{"formula": "TaN(001)/amorphous HfO2/TaN(001) with an excess of 4.8 O atoms nm⁻²", "case": "Ta atom (bonded to 6 N at 2.16 to 2.37 Å and 2 Ta at 2.75 to 2.78 Å; 4.3 Å into the electrode from the electrode's outer plane) in a stack", "xc": "r²SCAN ΔSCF", "remark": "atoms' shifts narrowly missed their lab check; one small model of the interface; the stack has a lower, rebuilt form", "Ta 4f binding-energy shift from gaseous TaF5 (Fermi-level reference for the solid, vacuum-level reference for the gas) [eV]": -11.90, "XPS binding-energy shift of Ta 4f referenced to the average line in the electrode's interior [eV]": -0.04}